DFT results

HISS gives a substitutional Re impurity at the Ga site (Re_Ga) in gallium nitride (GaN) (M_tot = 1 μ_B at q = +3, M_tot = 2 μ_B at q = +2) (remark: such values missed their lab check) an emission FWHM at 0 K for electron capture in charge state +3 of 0.48 eV. DD-r2SCAN gives a substitutional Fe impurity at the Hf site (Fe_Hf) in monoclinic HfO2 (M_tot = 5 μ_B at q = -1, M_tot = 4 μ_B at q = -2) (remark: the host also self-traps holes; such values missed their lab check) an emission bandwidth at 0 K for hole capture by a center of charge -2 of 0.55 eV. HISS gives Be on C's site in C (space group Fd-3m) (net spin 1 μB at charge -1 and 0 μB at charge -2) (remark: such values missed their lab check) an emission FWHM at 0 K for electron capture in charge state -1 of 0.55 eV and an emission bandwidth at 0 K for hole capture by a center of charge -2 of 0.50 eV. r²SCAN gives a vacant O site (Va_O) in sinoite (Si2N2O) (M_tot = 0 μ_B at q = 0, M_tot = 1 μ_B at q = -1) (remark: such values missed their lab check) an emission bandwidth at 0 K for hole capture by a center of charge -1 of 0.67 eV.